Calculated properties

Compound; Symmetry; Theory; Birefringence; Optical refractive index
Mg(ClO2)2; C2/m; r2SCAN, of the electrons alone; 0.345; 1.681
PbBrCl3; P21/c; r2SCAN, of the electrons alone, at long wavelengths; 0.588; 2.124